PBE0-D3(BJ) run on gas-phase reaction Ir(C5Me5)(chd) → Ir(C5Me5) + chd, chd: 1,3-cyclohexadiene finished: closest Ir···C distance to the leaving ligand in the undissociated reactant = 2.109 Å, upper end of the range of Ir–C distances to the leaving ligand in the optimized reactant structure = 2.123 Å, total Wiberg-Mayer bond index to the leaving ligand = 1.92, Bader fragment charge of the leaving ligand before dissociation = -0.36 e, electronic dissociation energy with fragments kept at their geometries in the reactant = 704 kJ/mol